According to binary-encounter-Bethe (BEB) theory on G0W0 levels//ωB97X-D3(BJ), gaseous AsOCl3 (name: trichlorooxoarsenic) (remark: not checked against measurements) has a total electron impact ionisation cross-section at 12 eV of 0.0453 Å², a total electron impact ionisation cross-section at 15 eV of 1.31 Å², a total electron impact ionisation cross-section at 20 eV of 4.61 Å², a total electron impact ionisation cross-section at 30 eV of 9.31 Å², a total electron impact ionisation cross-section at 50 eV of 13.3 Å² and a total electron impact ionisation cross-section at 70 eV of 14.1 Å².

According to binary-encounter-Bethe (BEB) theory on G0W0 levels//ωB97X-D3(BJ), gaseous SnCl3Br (name: bromotrichlorotin) (remark: not checked against measurements) has a total electron impact ionisation cross-section at 12 eV of 0.0722 Å², a total electron impact ionisation cross-section at 15 eV of 2.33 Å², a total electron impact ionisation cross-section at 20 eV of 6.84 Å², a total electron impact ionisation cross-section at 30 eV of 12.6 Å², a total electron impact ionisation cross-section at 50 eV of 16.7 Å² and a total electron impact ionisation cross-section at 70 eV of 17.2 Å².

According to binary-encounter-Bethe (BEB) theory on G0W0 levels//ωB97X-D3(BJ), gaseous GaOI (name: iodooxogallium) (remark: not checked against measurements) has a total electron impact ionisation cross-section at 12 eV of 0.508 Å², a total electron impact ionisation cross-section at 15 eV of 2.07 Å², a total electron impact ionisation cross-section at 20 eV of 4.37 Å², a total electron impact ionisation cross-section at 30 eV of 7.11 Å², a total electron impact ionisation cross-section at 50 eV of 9.21 Å² and a total electron impact ionisation cross-section at 70 eV of 9.58 Å².

At the binary-encounter-Bethe (BEB) theory on G0W0 levels//ωB97X-D3(BJ) level, gaseous RuO2(OH)2 (name: dihydroxodioxoruthenium) (remark: not checked against measurements) shows a total electron impact ionisation cross-section at 12 eV of 0.105 Å², a total electron impact ionisation cross-section at 15 eV of 0.968 Å², a total electron impact ionisation cross-section at 20 eV of 3.21 Å², a total electron impact ionisation cross-section at 30 eV of 6.74 Å², a total electron impact ionisation cross-section at 50 eV of 10.2 Å² and a total electron impact ionisation cross-section at 70 eV of 11.4 Å².

According to binary-encounter-Bethe (BEB) theory on G0W0 levels//ωB97X-D3(BJ), gaseous HfCl3(OSiH3) (name: trichloro(siloxo)hafnium) (remark: not checked against measurements) has a total electron impact ionisation cross-section at 12 eV of 0.0134 Å², a total electron impact ionisation cross-section at 15 eV of 2.32 Å², a total electron impact ionisation cross-section at 20 eV of 7.23 Å², a total electron impact ionisation cross-section at 30 eV of 13.6 Å², a total electron impact ionisation cross-section at 50 eV of 18.6 Å² and a total electron impact ionisation cross-section at 70 eV of 19.5 Å².

At the binary-encounter-Bethe (BEB) theory on G0W0 levels//ωB97X-D3(BJ) level, gaseous PH2F (name: fluorophosphine) (remark: not checked against measurements) shows a total electron impact ionisation cross-section at 12 eV of 0.161 Å², a total electron impact ionisation cross-section at 15 eV of 0.613 Å², a total electron impact ionisation cross-section at 20 eV of 1.60 Å², a total electron impact ionisation cross-section at 30 eV of 3.27 Å², a total electron impact ionisation cross-section at 50 eV of 4.71 Å² and a total electron impact ionisation cross-section at 70 eV of 5.10 Å².